DFT results

Calculations on gold-197 Mössbauer spectra of monoclinic AuNiLa (C2/m, No. 12) with DFT (r2SCAN) yield an Au Mössbauer ΔE$_{Q}$ of 3.69 mm/s, a main component V$_{zz}$ of the EFG tensor at Au of 30.7 ×10²¹ V/m² and a η$_{Q}$(Au) of 0.93. Calculations on amorphous Sc0.7Hf0.3O1N0.43 on 4H-SiC with DFT (r2SCAN) (remark: a learned potential made the glass) yield an insulator density of 5.594 g/cm³ and an insulator ε$_{∞}$ of 5.027. With DFT (r2SCAN), we obtain for trigonal AuCa$_{6}$N$_{3}$Br$_{2}$ (P-3m1, No. 164) a main component V$_{zz}$ of the EFG tensor at Au of 13.8 ×10²¹ V/m², a η$_{Q}$(Au) of 0.00, a magnitude of the Au quadrupole coupling constant of 183 MHz and a highest Au NQR frequency of 91.5 MHz. Calculations on monoclinic SnPt$_{2}$Ni$_{8}$ (C2/m, No. 12) with DFT (r2SCAN) yield a main component V$_{zz}$ of the EFG tensor at Pt of 3.71 ×10²¹ V/m² and a η$_{Q}$(Pt) of 0.73. Calculations on Ba3Sc2NbO9 (P-3m1) with DFT (r2SCAN) yield a spin-wave stiffness of 715 meV Å² and a micromagnetic exchange constant of 1.3 pJ/m. Calculations on orthorhombic VMn$_{3}$Se$_{4}$ (Cmm2, No. 35) with r2SCAN+rVV10 yield a net magnetic moment μ of 0.0 Bohr magnetons per atom. With hybrid DFT (HSE06), we obtain for monoclinic Mo$_{4}$O$_{11}$ (Cc, No. 9) a calculated direct band gap of 0.49 eV. Calculations on SrMg2PtAu (I4mm) with DFT (r2SCAN) yield a magnitude of the Au quadrupole coupling constant of 350 MHz and a highest Au NQR frequency of 175 MHz. Calculations on orthorhombic GaLa$_{3}$N (Cmcm, No. 63) with r2SCAN+rVV10 yield a ΔE$_{hull}$ of 52 meV atom⁻¹, a cohesive energy of 5.03 eV/atom, a density of states at the Fermi energy of 0.61 per eV per atom, a Sommerfeld parameter γ from the bare DOS at E$_{F}$ of 7.15 mJ/(mol K²) and a volumetric mass density of 6.52 g/cm³. With r2SCAN+rVV10, we obtain for AgIrCl₆ (No. 5) a main component V$_{zz}$ of the EFG tensor at Ag of 1.15 ×10²¹ V/m², a main component V$_{zz}$ of the EFG tensor at Ir of 3.00 ×10²¹ V/m², a η$_{Q}$(Ir) of 0.56, a magnitude of the Ir quadrupole coupling constant of 59.2 MHz and a highest Ir NQR frequency of 31.1 MHz. With DFT (r2SCAN), we obtain for orthorhombic AlAuPd (Cmcm, No. 63) a magnitude of the Au quadrupole coupling constant of 67.2 MHz and a highest Au NQR frequency of 33.8 MHz. Calculations on orthorhombic MnBiO$_{3}$ with r2SCAN+U yield an electron m* (∥ b) of 0.55 mₑ, a conduction-band effective mass along a of 3.8 mₑ and an electron mass parallel to the c-axis of 5.1 mₑ. With DFT (r2SCAN), we obtain for RbIr2F11 (Ibam) a magnitude of the Ir quadrupole coupling constant of 41.5 MHz and a highest Ir NQR frequency of 20.9 MHz. With DD-RSH-CAM, we obtain for O vacancy in TiGe2O6 (C2/c) a transition level ε(+2/0) measured from the VBM of 4.63 eV, a transition level ε(+2/0) measured down from the CBM of 2.51 eV, a transition level ε(0/-1) measured from the VBM of 4.66 eV and a transition level ε(0/-1) measured down from the CBM of 2.48 eV. With r2SCAN+rVV10, we obtain for monoclinic NiS$_{2}$C$_{2}$N$_{2}$ (C2/m, No. 12) (at 300 K) a κ$_{ph}$ ∥ a of 15 W/m·K, a LTC along the b-axis of 7.8 W/m·K and a κ$_{L}$,c of 2.5 W/m·K. With r2SCAN with spin–orbit coupling, we obtain for cubic InMnRh$_{2}$ (Fm-3m, No. 225) a m$_{orb}$(Rh) for M ∥ [1 1 −1] of 0.006 μB, a m$_{orb}$(Mn) for M ∥ [1 1 −1] of 0.020 μB, a m$_{orb}$(Rh) for M ∥ [1 −1 0] of 0.009 μB and a m$_{orb}$(Mn) for M ∥ [1 −1 0] of 0.021 μB.